| compound | symmetry | system | functional | remark | result |
|---|---|---|---|---|---|
| In3P2As | P-4m2 | - | PET-OMat-S (machine-learned potential) | - | C44 38.82 GPa; ν_VRH 0.271; Vickers hardness (empirical model) 4.428 GPa; longitudinal wave speed cL in a polycrystal 4.387 km s⁻¹; shear sound speed (polycrystalline) 2.460 km s⁻¹; Debye temperature ΘD from the average sound velocity 270.1 K |
| SrCdC2N4 | R-3m, no. 166 | (1+1) SL | DFT (PBEsol) | - | C44 9.40 GPa; ν_VRH 0.393; longitudinal wave speed cL in a polycrystal 5.073 km s⁻¹; shear sound speed (polycrystalline) 2.128 km s⁻¹; Debye temperature ΘD from the average sound velocity 291.0 K |
| Hf3MoN4 | I4/mmm, no. 139 | - | PET-OMAD-S (machine-learned potential) | - | C44 78.41 GPa; ν_VRH 0.282; longitudinal wave speed cL in a polycrystal 5.679 km s⁻¹; shear sound speed (polycrystalline) 3.127 km s⁻¹; Debye temperature ΘD from the average sound velocity 466.5 K |
| BaPdAgCd | R3m, no. 160 | - | MACE-MPA-0 (machine-learned potential) | - | C44 12.18 GPa; ν_VRH 0.300; longitudinal wave speed cL in a polycrystal 2.885 km s⁻¹; shear sound speed (polycrystalline) 1.541 km s⁻¹; Debye temperature ΘD from the average sound velocity 169.3 K |
| strontium zinc oxide | P3121, no. 152 | - | rigid-ion Morse (force field) | - | C44 26.30 GPa; ν_VRH 0.364; longitudinal wave speed cL in a polycrystal 4.933 km s⁻¹; shear sound speed (polycrystalline) 2.278 km s⁻¹; Debye temperature ΘD from the average sound velocity 306.6 K |
| Pd2AuIn | P4/mmm | - | MACE-MPA-0 (machine-learned potential) | - | C44 64.84 GPa; ν_VRH 0.348; longitudinal wave speed cL in a polycrystal 3.901 km s⁻¹; shear sound speed (polycrystalline) 1.885 km s⁻¹; Debye temperature ΘD from the average sound velocity 244.6 K |
| Li2TlSbO4 | I-42m, no. 121 | - | HISS+SOC | - | C44 -11.61 GPa |
| MgHf2Sn | P4/mmm, no. 123 | - | PET-OMAD-S (machine-learned potential) | - | C44 72.91 GPa; ν_VRH 0.313; longitudinal wave speed cL in a polycrystal 3.696 km s⁻¹; shear sound speed (polycrystalline) 1.928 km s⁻¹; Debye temperature ΘD from the average sound velocity 234.4 K |
| BaScAl | I4/mmm | - | DFT (PBEsol) | - | C44 13.18 GPa; ν_VRH 0.250; longitudinal wave speed cL in a polycrystal 3.852 km s⁻¹; shear sound speed (polycrystalline) 2.224 km s⁻¹; Debye temperature ΘD from the average sound velocity 233.7 K |
| NiPt2Pd | P4/mmm, no. 123 | - | PET-OMat-S (machine-learned potential) | - | C44 89.53 GPa; ν_VRH 0.352; longitudinal wave speed cL in a polycrystal 4.315 km s⁻¹; shear sound speed (polycrystalline) 2.061 km s⁻¹; Debye temperature ΘD from the average sound velocity 283.9 K |
| BaZnGa3 | I-4m2 | - | PET-MAD-S 1.6 (machine-learned potential) | - | C44 42.94 GPa; ν_VRH 0.218; longitudinal wave speed cL in a polycrystal 3.904 km s⁻¹; shear sound speed (polycrystalline) 2.343 km s⁻¹; Debye temperature ΘD from the average sound velocity 275.6 K |
| GaIn4N5 | I-4m2, no. 119 | - | PET-MAD-S 1.6 (machine-learned potential) | - | C44 90.49 GPa; ν_VRH 0.316; Vickers hardness (empirical model) 9.280 GPa; longitudinal wave speed cL in a polycrystal 5.801 km s⁻¹; shear sound speed (polycrystalline) 3.011 km s⁻¹; Debye temperature ΘD from the average sound velocity 409.8 K |
| Ca4N2HCl | R-3m | - | PET-MAD-S 1.6 (machine-learned potential) | - | C44 37.31 GPa; ν_VRH 0.197; longitudinal wave speed cL in a polycrystal 5.942 km s⁻¹; shear sound speed (polycrystalline) 3.651 km s⁻¹; Debye temperature ΘD from the average sound velocity 462.3 K |
| LaNi2In2B | P4/mmm, no. 123 | - | PET-OMat-S (machine-learned potential) | - | C44 60.07 GPa; ν_VRH 0.283; longitudinal wave speed cL in a polycrystal 4.662 km s⁻¹; shear sound speed (polycrystalline) 2.566 km s⁻¹; Debye temperature ΘD from the average sound velocity 326.4 K |
| CdMg2Zn2Se5 | R3m, no. 160 | - | SevenNet-l3i5 (machine-learned potential) | - | C44 14.48 GPa; ν_VRH 0.339; longitudinal wave speed cL in a polycrystal 4.018 km s⁻¹; shear sound speed (polycrystalline) 1.984 km s⁻¹; Debye temperature ΘD from the average sound velocity 223.2 K |
| ZrNbAl | P63/mmc, no. 194 | - | SevenNet-l3i5 (machine-learned potential) | - | C44 11.09 GPa; ν_VRH 0.436; longitudinal wave speed cL in a polycrystal 5.020 km s⁻¹; shear sound speed (polycrystalline) 1.694 km s⁻¹; Debye temperature ΘD from the average sound velocity 215.3 K |
| InRu2Al3 | P4/mmm, no. 123 | - | PET-OMAD-S (machine-learned potential) | doubtful: it relaxed to a cell whose proportions differ from the given one's by over 8% | C44 12.48 GPa; ν_VRH 0.343; longitudinal wave speed cL in a polycrystal 4.556 km s⁻¹; shear sound speed (polycrystalline) 2.225 km s⁻¹; Debye temperature ΘD from the average sound velocity 298.8 K |
| CdPbTe2 | R-3m, no. 166 | - | DFT (r2SCAN) | - | C44 22.04 GPa; ν_VRH 0.318; longitudinal wave speed cL in a polycrystal 3.124 km s⁻¹; shear sound speed (polycrystalline) 1.614 km s⁻¹; Debye temperature ΘD from the average sound velocity 170.5 K |
| CsRb2SbF6 | R3 | - | DFT (PBEsol) | - | C44 8.50 GPa; highest Γ-point phonon frequency of the simulation cell 437.9 1/cm; alloy formation enthalpy from the R3 parent compounds Rb3SbF6 and Cs3SbF6 1.347 meV per atom; ν_VRH 0.340; longitudinal wave speed cL in a polycrystal 2.702 km s⁻¹; shear sound speed (polycrystalline) 1.331 km s⁻¹ |
| Pt8Pd | I4/mmm, no. 139 | - | PET-OMat-S (machine-learned potential) | - | C44 68.25 GPa; ν_VRH 0.419; longitudinal wave speed cL in a polycrystal 3.856 km s⁻¹; shear sound speed (polycrystalline) 1.440 km s⁻¹; Debye temperature ΘD from the average sound velocity 194.8 K |
| MnCo5Ni2 | I4/mmm | - | MACE-MPA-0 (machine-learned potential) | - | C44 135.6 GPa; ν_VRH 0.270; longitudinal wave speed cL in a polycrystal 6.079 km s⁻¹; shear sound speed (polycrystalline) 3.414 km s⁻¹; Debye temperature ΘD from the average sound velocity 506.5 K |
| Mg3Au4Al | P4/mmm, no. 123 | - | PET-OMat-S (machine-learned potential) | - | C44 42.78 GPa; ν_VRH 0.351; longitudinal wave speed cL in a polycrystal 3.448 km s⁻¹; shear sound speed (polycrystalline) 1.650 km s⁻¹; Debye temperature ΘD from the average sound velocity 212.2 K |
| GaAl2PAs2 | I-4m2, no. 119 | - | GFN1-xTB (tight binding) | - | C44 41.36 GPa; ν_VRH 0.288; Vickers hardness (empirical model) 4.838 GPa; longitudinal wave speed cL in a polycrystal 5.324 km s⁻¹; shear sound speed (polycrystalline) 2.904 km s⁻¹; Debye temperature ΘD from the average sound velocity 343.2 K |
| CsGeSbI6 | P312, no. 149 | - | PET-OMAD-S (machine-learned potential) | - | C44 3.93 GPa; ν_VRH 0.351; longitudinal wave speed cL in a polycrystal 1.800 km s⁻¹; shear sound speed (polycrystalline) 0.863 km s⁻¹; Debye temperature ΘD from the average sound velocity 79.34 K |